- low-density a-InGaZnO$_4$ (ρ = 4.75 g/cm³), O atom (neighbours Ga at 1.85 Å (which has 4 O), In at 2.02 Å (5 O), Zn at 2.07 Å (4 O)), quenched structure 7, no defects, broadening of 1 eV, energy axis shifted so the ZnO peak matches experiment: LAK with a full core hole on r²SCAN geometries (remark: not checked against measurements; a learned potential made the glass) O K-edge absorption cross section at the 1st of 2 peaks 1.03 Mb, O K-edge XANES peak height (absolute cross section, 2nd of 2 peaks) 0.67 Mb
- Ga-Zn-O in the amorphous phase (Ga:Zn at. ratio 2:1), O atom (of a hydroxyl; neighbours Zn at 1.98 Å (which has 4 O), Ga at 2.03 Å (5 O); H at 0.968 Å; 0.97 Å from the defect) at interstitial H (charge +1; as a hydroxyl; nearest metals Zn at 2.3 Å, Ga at 2.4 Å, Zn at 2.8 Å, Ga at 3.0 Å and Ga at 3.1 Å), broadening of 1 eV, energy axis shifted so the ZnO peak matches experiment: LAK with a full core hole on r²SCAN geometries (remark: not checked against measurements; a learned potential made the glass) O K-edge absorption cross section at the 1st of 3 peaks 1.74 Mb, O K-edge XANES peak height (absolute cross section, 2nd of 3 peaks) 0.97 Mb, O K-edge absorption cross section at the 3rd of 3 peaks 0.59 Mb